DFT results

Task: estimate the r2SCAN result for a (001)-oriented surface of Al4FeY2Ge2 [I4/mmm] (outermost layer Y, subsurface Ge).
Answer: isotropic surface stress f (tensile positive) 0.4 N/m

Task: estimate the r2SCAN with HSE06 band edges result for a N atom occupying an O lattice site in MgZn2As2O8 [P21/c] (site 4e at 0.21 0.57 0.14) (remark: further charges may be stable).
Answer: trap level E_t − E_v (−1/0) 2.80 eV and trap depth E_c − E_t (−1/0) 2.09 eV